DFT results

compound & experiment & method & crystal density [g/cm^3] & E$_{hull}$ (compound itself excluded from the hull) [meV/atom] & cohesive energy per atom [eV atom⁻¹] & N(E$_{F}$) [per eV per atom] \\
\hline
NaCl-type mercuric telluride & HgTe (F-43m): cohesive energy 1.64 eV per atom; HgTe (cubic, F-43m): density 8120 kg/m³, or 8.12 g/cm³ & r2SCAN+rVV10 & 9.87 & 92 & 1.69 & 0.60 \\